{"formula": "MgCd2ZnS3O", "sg": "Pm", "xc": "TPSS", "remark": "doubtful: it includes the strain energy of another functional's geometry", "energy of mixing from MgCd2ZnO4 and MgCd2ZnS4 in the Pm structure [meV/atom]": 38.27}
{"formula": "MgCd2ZnS2O2", "sg": "Pm", "xc": "PBEsol+U", "remark": "doubtful: it includes the strain energy of another functional's geometry", "energy of mixing from MgCd2ZnO4 and MgCd2ZnS4 in the Pm structure [meV/atom]": 3.478}